Simulation summary

According to r²SCAN+rVV10, C8H2Mn2O6 (space group R-3) has a mean atomic spin moment of manganese including its induced spin density of 5 μB.